Computed values

Formula, System, Theory, Result
gaseous ZnBr2⁺, "doublet, cation of: zinc dibromide", ωB97X-D3(BJ), shortest Zn–Br bond length (central atom to ligand) 2.174 angstrom; maximum Zn–Br distance (central atom to ligand) 2.391 angstrom; θ_Br-Zn-Br 180 °
gaseous [ZnBr2]2, -, PBE0-D3(BJ), "shortest Zn-Br bond length (center to ligand) 2.231 angstrom; longest Zn–Br coordination distance at the Zn center 2.415 angstrom; q_IAO of the central Zn 1.29 e; QTAIM charge on the central Zn 1.02 e; M–M distance, where M is the central atom 3.196 angstrom"